GeSi19C20 in Pm by HSE06 => bandgap calculated with spin–orbit coupling (SOC) 3.06 eV
La2Ba9S12 in C2/m by HSE06 => bandgap calculated with spin–orbit coupling (SOC) 3.12 eV
GeSi7C8 in P3m1 by HSE06 => bandgap calculated with spin–orbit coupling (SOC) 3.17 eV
HfCrMnO7 in P-3 by r2SCAN+U+rVV10 => bandgap calculated with spin–orbit coupling (SOC) 2.60 eV
In7Au8TlSe16 in P-4 by HSEsol => bandgap calculated with spin–orbit coupling (SOC) 2.00 eV, density 7.09 g/cm^3, decomposition energy (negative if stable) 12 meV/atom
Mg3RuS4O16 in C2/m by HSE06 => bandgap calculated with spin–orbit coupling (SOC) 3.51 eV, density 3.44 g/cm^3, decomposition energy (negative if stable) 26 meV/atom
Sn6Bi4La2O21 in Fdd2 by HSE06 => bandgap calculated with spin–orbit coupling (SOC) 3.77 eV
Bi8AuSc7B16O48 in P-1 by r2SCANh => bandgap calculated with spin–orbit coupling (SOC) 2.85 eV, density 5.68 g/cm^3
Zr3HfSr2Ba2O12 in Pm by HSE06 => bandgap calculated with spin–orbit coupling (SOC) 5.07 eV
Cu6GeSi2S9 in Cc by HSE06 => bandgap calculated with spin–orbit coupling (SOC) 1.74 eV
Os2Ru3FeMg2Si8 in P-1 by HSE06 => bandgap calculated with spin–orbit coupling (SOC) 0.84 eV
TlCu7Al6O14 in R-3 by HSE06 => bandgap calculated with spin–orbit coupling (SOC) 2.69 eV
Cd11Si4O18F2 in P4mm by HSE06 => bandgap calculated with spin–orbit coupling (SOC) 2.57 eV, density 5.96 g/cm^3, decomposition energy (negative if stable) 29 meV/atom
Sr7HgO8 in Fm-3m by HSE06 => bandgap calculated with spin–orbit coupling (SOC) 2.64 eV
Ba3Ni6V2O8(AsO4)4 in P1 by r2SCAN+U => bandgap calculated with spin–orbit coupling (SOC) 3.44 eV
PbCd15Ge8Si8P32 in P1 by r2SCANh => bandgap calculated with spin–orbit coupling (SOC) 1.08 eV, density 4.37 g/cm^3, decomposition energy (negative if stable) 38 meV/atom
Zr8W16O63Te in R3 by HSE06 => bandgap calculated with spin–orbit coupling (SOC) 2.50 eV
TaNb5O24P4F2 in P2_1/c by HSE06 => bandgap calculated with spin–orbit coupling (SOC) 4.08 eV
Mo4HgCa3O16 in P-4 by HSE06 => bandgap calculated with spin–orbit coupling (SOC) 3.48 eV
SrIn2P4S12 in P2 by HSE06 => bandgap calculated with spin–orbit coupling (SOC) 2.74 eV
InCd2Mg6Se9 in P1 by HSEsol => bandgap calculated with spin–orbit coupling (SOC) 1.39 eV, density 4.16 g/cm^3, decomposition energy (negative if stable) 69 meV/atom
RhBa24N7F24 in Cm by r2SCANh => bandgap calculated with spin–orbit coupling (SOC) 2.03 eV, density 5.08 g/cm^3, decomposition energy (negative if stable) 66 meV/atom
Ta12Lu4O35S in Cm by r2SCANh => bandgap calculated with spin–orbit coupling (SOC) 2.93 eV, density 9.04 g/cm^3, decomposition energy (negative if stable) 29 meV/atom
MoAlO3 in R-3 by r2SCAN+U => bandgap calculated with spin–orbit coupling (SOC) 4.01 eV
Ca36N11Te18F in C2 by HSEsol => bandgap calculated with spin–orbit coupling (SOC) 0.85 eV, density 4.04 g/cm^3, decomposition energy (negative if stable) 21 meV/atom
Sr16Sn7WO32 in P2/m by r2SCANh => bandgap calculated with spin–orbit coupling (SOC) 1.21 eV, density 5.90 g/cm^3, decomposition energy (negative if stable) 39 meV/atom
Sn6Hf17BiO48 in C2 by HSE06 => bandgap calculated with spin–orbit coupling (SOC) 1.90 eV
Ba4Mn4VO28P7 in P1 by r2SCAN+U => bandgap calculated with spin–orbit coupling (SOC) 2.67 eV
RuTi16Zn15O48 in R3 by r2SCANh => bandgap calculated with spin–orbit coupling (SOC) 2.14 eV, density 5.30 g/cm^3, decomposition energy (negative if stable) 21 meV/atom
Ag7Cu8InAl16S32 in Cm by r2SCANh => bandgap calculated with spin–orbit coupling (SOC) 1.69 eV, density 3.70 g/cm^3, decomposition energy (negative if stable) 71 meV/atom
Nb8Sn3SrO24 in P1 by HSE06 => bandgap calculated with spin–orbit coupling (SOC) 2.78 eV
Sn8Zn8Mg8Ge8AsN31 in P1 by HSE06 => bandgap calculated with spin–orbit coupling (SOC) 2.04 eV